Calculated properties

otherwise H-passivated Si(110) surface, reaction Si2H6(g) → Si2H5* + H* (dissociative adsorption) at two bonded surface atoms (bare Si and bare Si), A = 1.25 nm² per surface cell / r2SCAN+rVV10 / length of the newly formed Si-Si bond in the product 2.36 angstrom / H–Si distance for the bond formed in the reaction, in the product 1.50 angstrom